Calculated properties

LDA on r2SCAN+rVV10 geometries predicts that a ferroelectric Pca2_1 Hf<sub>0.5</sub>Zr<sub>0.5</sub>O<sub>2</sub>(001) film sandwiched between O-terminated IrO<sub>2</sub>(100) electrodes under short-circuit conditions (8 cation planes thick, ordered alloy, rutile IrO2 strained to fit the film, abrupt single-domain model, polarization counted from cubic fluorite, with 1/2 O removed for each outermost cation at its top interface, polarized away from the top interface) (remark: not checked against measurements; the reference film became distorted at an interface) has a shift of the top interface's electron barrier from the stoichiometric interface's of -1.07 eV. RPBE on r2SCAN+rVV10 geometries predicts that an MFM capacitor at 0 V (ferroelectric: Pca21 Hf<sub>0.5</sub>Zr<sub>0.5</sub>O<sub>2</sub> (001), both electrodes: Si-terminated CoSi<sub>2</sub> (001)) (8 cation planes thick, ordered alloy, fluorite-type CoSi2 strained to fit the film, abrupt single-domain model, polarization counted from cubic fluorite, with 1 O added for each outermost cation at its top interface, polarized away from the top interface) (remark: not checked against measurements; the electrode is strained by up to 5.1%) has a shift of the top interface's electron barrier from the stoichiometric interface's of -0.12 eV. PBEsol on r2SCAN+rVV10 geometries predicts that a shorted capacitor of polar (Pca21) Hf0.5Zr0.5O2 (111) between Ru(0001) electrodes (6 cation planes thick, ordered alloy, hcp Ru strained to fit the film, abrupt single-domain model, polarization counted from cubic fluorite, with Hf in place of all the outermost cations at its top interface, polarized toward the top interface) (remark: not checked against measurements) has a shift of the top interface's electron barrier from the stoichiometric interface's of -0.10 eV.